Calculated properties

Formula  Symmetry  System  experimental value  Method  Vacuum work function [eV]
rhodium monosilicide  P21/c  (001) facet, 5.1 Å slab  -  PBEsol  4.87
ReRu  R-3m  (10-10) facet, 5.5 Å slab  -  PBEsol  4.69
tantalum digermanide  -  (0001)-oriented slab, thickness of about 9 Å, with substitution of the outermost Ge by As  -  LDA  4.69
Ni3Pd  Pmmn  (100) facet, 4.2 Å slab  -  PBE  5.02
Pt2GeSi  -  (010) film, about 12 Å thick (on the ordered crystal's own axes), with Pb for the outermost Ge  -  optB88-vdW  4.35
Ni4InSb  P-6m2  (11-20) facet, 8.4 Å slab  -  vdW-DF-cx  4.46
IrPtO4  P-421m  (100) facet, 6.9 Å slab  -  PBE  6.65
epsilon-tantalum(III) nitride  P-62m  (10-10) facet, 16.5 Å slab  TaN (phase not stated): work function 4.3 eV (film, approximate, gate metal)  PBEsol  4.44